reduced-density amorphous InGaZnO4 (ρ = 4.75 g cm⁻³), Zn atom (neighbours O at 2.01, 2.04, 2.10 and 2.10 Å; H at 1.84 and 2.00 Å; nearest metal In at 2.97 Å; 1.84 Å from the defect) at an O vacancy holding two H (charge 0; as two H on metals; the missing O was bonded to 2 In, 1 Ga and 1 Zn; nearest metals Zn at 2.0 Å, Ga at 2.4 Å, In at 2.5 Å, In at 2.5 Å and Ga at 3.3 Å) by DFT (r2SCAN) (remark: not checked against measurements; a learned potential made the glass; with the core hole its sign may differ) → initial-state Zn 1s binding-energy shift (relative to its element's mean in the defect-free film) 0.05 eV, initial-state Zn 1s binding-energy shift (relative to the same atom without the defect) 0.33 eV